| Crystal | Symmetry | System | Theory | Result |
|---|---|---|---|---|
| tetragonal TiCaO3 | I4/mcm, #140 | +1.5% axial strain in the [110] direction | r2SCAN | lowest optical phonon at the zone centre (negative if imaginary) -140.7 cm⁻¹ |
| VNiLa2O6 | R-3, #148 | - | r2SCAN+rVV10 | net moment 0.10 μB/atom |
| CsRb2TcO4 | I-4 | - | PBEsol | elastic constant C33 23.46 GPa; elastic constant C44 11.05 GPa; Poisson's ratio (Hill average) 0.343; longitudinal speed of sound in a polycrystal 3.043 km/s; transverse speed of sound in a polycrystal 1.489 km/s; elastic Debye temperature 177.9 K |
| Ti4S3SeTe4 | P3m1 | on the lattice of Mo4S3SeTe4 | r2SCAN+rVV10 | net moment 0.15 μB/atom |